DFT results

| formula | case | theory | remark | Cartesian force constant between the bond's two atoms (along the bond) [eV/Å²] |
|---|---|---|---|---|
| AlN(0001), with OH on three in four of the top Al atoms and H2O on the rest | band of the O-H stretch of hydrogen-bonded OH2 bonded to Al (the 2nd highest in wavenumber of 6 such; one mode per cell), 1.0 nm² cell | r2SCAN+rVV10 | the slab has an unscreened polarization field; noisy force constants | 32.7 |
| a-SiO₂ with 4.1 surface OH sites per nm² | band of the O-H stretch of hydrogen-bonded OH bonded to Si (the highest in wavenumber of 3 such; one mode per cell) at the reacting site after the step O-H* + SiMe3(NMe2) → O-SiMe2(NMe2)* + CH4, 1.5 nm² per periodic cell | r2SCAN+rVV10 | one small patch, and a learned potential made the glass; noisy force constants; the product may have lower forms | 39.8 |